Crystal, Symmetry, Case, Method, Remark, Result, expt.
monoclinic HfPt2Se3Te3, Cm, -, LDA, doubtful: it includes the strain energy of another functional's geometry, energy of formation -0.49 eV per atom, -
rhombohedral K2O (potassium oxide), R-3m, -, r2SCAN+D3(BJ), -, energy of formation -1.19 eV per atom, K2O (Fm-3m): formation enthalpy -361.5 kJ/mol (298 K)
monoclinic Ag2ZnSiO4, Pc, -, HSE06, -, computed band gap 2.24 eV, -
tetragonal NaAlSiSe4, I-4, -, vdW-DF2, -, energy of formation -0.83 eV per atom, -
tetragonal HfGeO4 (hafnium germanate), I-4m2, on the lattice of TiGeO4, GW (G₀W₀@PBE), -, computed band gap 6.13 eV, -
trigonal Zr3Sn2S3Se7, P3m1, -, rev-vdW-DF2, -, volume 24.9 Å³ per atom, -
orthorhombic Ag3NbSeTe3, Ima2, -, r2SCAN, -, energy of formation -0.36 eV per atom, -
In3AlSb2As2, P3m1, -, r2SCAN, -, volume 30.3 Å³ per atom, -
Ba4BiI5, Immm, +1.12% shear strain between [010] and [001], PET-OMat-S+D3(BJ) (machine-learned potential), -, energy relative to the unstrained cell 0.080 meV/atom; shear stress 0.046 GPa, -
monoclinic V-Re compound VRe, P21/m, +3% shear strain between [010] and [100], PBEsol, -, density of states within about 0.2 eV of the Fermi level 0.596 states/eV per atom; mean Fermi velocity 5.271 10⁵ m/s; energy relative to the unstrained cell 5.706 meV/atom; shear stress 4.504 GPa, -
fcc argon, Fm-3m, -, r2SCAN+D3(BJ), -, mean electron mass 0.57 electron masses, "electron mass 0.5 m_e (solid, from Wannier series of Xe impurity, impurity exciton spectra)"
Co4Pt3Mn2, C2/m, -1.2% biaxial strain in the (001) plane, PET-OMat-S (machine-learned potential), -, "energy relative to the unstrained cell 1.658 meV/atom; mean in-plane stress, positive in tension -1.675 GPa", -
trigonal Co-Ni-Ru-Al compound CoNi4Ru2Al4, P3m1, +1.5% shear strain between [11-20] and [1-100], HSE06, -, density of states within about 0.4 eV of the Fermi level 0.278 states/eV per atom; spin polarisation near the Fermi level -3.86 %; largest spin moment on one atom 1.598 μB, -
Pd2BiTe, P-6m2, +2.4% uniaxial strain along [1-100], r2SCAN, -, "density of states within about 0.2 eV of the Fermi level 0.490 states/eV per atom; mean Fermi velocity 6.001 10⁵ m/s; energy relative to the unstrained cell 2.443 meV/atom; uniaxial stress, positive in tension 1.472 GPa", -
trigonal Lu3PBi2, P-3m1, on the lattice of Y3PBi2, r2SCAN, -, density of states within about 0.2 eV of the Fermi level 0.170 states/eV per atom, -
tetragonal Ni-Au compound Ni4Au3, I4/mmm, spins ferromagnetic, r2SCAN+rVV10, -, volume 13.4 Å³ per atom, -